Computed values

[r²SCAN-L] Ni2Al (I4/mcm, #140), under 8 GPa pressure: electronic density of states near the Fermi level (within about 0.2 eV) = 0.599 states/eV per atom
[r²SCAN] In5AlP4As2 (P3m1, #156), +2.4% biaxial strain parallel to (0001) (remark: without LO-TO splitting): highest optical phonon frequency at Γ = 421 cm⁻¹
[GGA-PBEsol] CaC2-type BaO2, uniaxial strain ε = -0.75% along [001]: lowest q = 0 optical phonon frequency ν_opt (minus sign if imaginary) = 159.2 cm⁻¹, average electronic part of the relative permittivity = 3.689, n_∞ (orientational average) = 1.921, refractive index difference n_e − n_o = 0.082 [experiment: unstrained BaO2 (I4/mmm): refractive index = 1.775 (at 589 nm, middle principal value)]
[B3LYP] CuMn2InS4 (I-42m, #121), in the CuMn2InSe4 lattice (remark: without LO-TO splitting): highest optical phonon frequency at Γ = 261 cm⁻¹
[MACE-MPA-0 (machine-learned potential)] Pd6Ge2Si (P-6, #174): C44 = 71.78 GPa, isotropic Poisson ratio (VRH) = 0.370, aggregate compressional wave velocity V_P = 4.540 km s⁻¹, polycrystalline transverse sound velocity = 2.061 km s⁻¹, Debye temperature (elastic) = 279.2 K
[DFT-LDA] FeB2 (P6/mmm, #191): magnetic moment = 0.00 μ_B/atom
[DFT-LDA] Sc3Bi2S (Immm, #71): atomic volume = 22.3 A^3/atom
[GGA-PBEsol] Cd2HgZnS4 (P-4m2, #115) (remark: without LO-TO splitting): highest optical phonon frequency at Γ = 298 cm⁻¹
[DFT-LDA] BaCaScTaO6 (F-43m, #216) (remark: doubtful: the cell and its end members may not have kept one structure): energy of mixing ΔE_mix (reference states: Ba2ScTaO6 and Ca2ScTaO6, both in space group Fm-3m) = 9.543 meV atom⁻¹
[r²SCAN] Cd5SnS4Se2 (P-3m1, #164): formation energy = -0.66 eV atom⁻¹
[r²SCAN+rVV10] Mg3Ga (Pm-3m): atomic volume = 19.9 A^3/atom
[HSE06+D3] Cu2TeBr6 (R-3, #148), uniaxial strain ε = -2.4% along [1-100]: lowest q = 0 optical phonon frequency ν_opt (minus sign if imaginary) = 37.14 cm⁻¹